Within r2SCAN, amorphous Se-Te-Ge (20 at.% Te and 6 at.% Ge, balance Se) (remark: a learned potential made the glass) is found to have a static dielectric constant ε_0 of 15.0.

Within r2SCAN, amorphous Zn-In-Si-O (cation ratio Zn:In:Si = 79:11:10) (remark: a learned potential made the glass) is found to have a static dielectric constant ε_0 of 11.0.

amorphous Se-As-Ge (16 at.% As and 7 at.% Ge, balance Se) was studied in r2SCAN (remark: a learned potential made the glass), where its static dielectric constant ε_0 equals 8.86.

amorphous Hf95Ti5 oxide was studied in r2SCAN (remark: a learned potential made the glass), where its static dielectric constant ε_0 equals 18.8.